DFT results

Crystal, Symmetry, Case, Functional, Remark, Result
hexagonal FeCo9, P-6m2, under uniaxial strain of +3% in the [1-100] direction, SevenNet-0 (machine-learned potential), -, volume 11.0 Å³ per atom
tetragonal Ni2AsBr, P-4m2, under uniaxial strain of +3.6% in the [100] direction, GGA-PBEsol, -, lattice constant c 6.607 Å; density 6.215 g/cm³; mean distance to the nearest neighbour 2.303 Å; shortest distance from Ni to its first shell of neighbours 2.259 Å; longest distance from Ni to its first shell of neighbours 2.418 Å; mean transverse strain -0.790 %
hexagonal LuLaRu6Si4, P6/mmm, P = 4.5 GPa, GGA-PBE, -, density of states within about 0.4 eV of the Fermi level 0.820 states/eV per atom
tetragonal BeSnO2, I-42d, -, GGA-PBEsol, -, volume 11.3 Å³ per atom
rhombohedral BiAlO3, R3m, "(0001) biaxial strain, ε = +0.5%", PET-OMat-S (machine-learned potential), -, volume 11.6 Å³ per atom
orthorhombic Ag2CuSn, Pmn2_1, "(001) biaxial strain, ε = -1.2%", PET-MAD-S 1.6 (machine-learned potential), -, "energy relative to the unstrained cell 1.439 meV/atom; mean in-plane stress, positive in tension -1.107 GPa"
orthorhombic MgZr2O5, Cmcm, -, GLLB-SC, doubtful, hole mass (harmonic mean over directions) 1.354 m_e
monoclinic Sc2GeSiO7, Cm, -, GGA-PBE, -, mean electron mass 2.34 electron masses